Calculated properties

Crystal	Symmetry	Functional	Interband ε2 (0.5 eV)	Interband ε2 (0.75 eV)	Interband ε2 (1 eV)	Interband ε2 (1.25 eV)	Interband ε2 (1.5 eV)	Interband ε2 (2 eV)
tetragonal PtZnGe	No. 129	DFT (r2SCAN)	95	48	50	28	19	15